DFT-r2SCAN gives lithium indium diphosphate (LiInP2O7) in P2_1 (at T = 600 K) an upper cut-off frequency enclosing 50% of the integrated spectral thermal conductivity κ(ω) for 100 nm grains of 55 cm^-1 and an upper cut-off frequency enclosing 90% of the integrated spectral thermal conductivity κ(ω) for 100 nm grains of 255 cm^-1.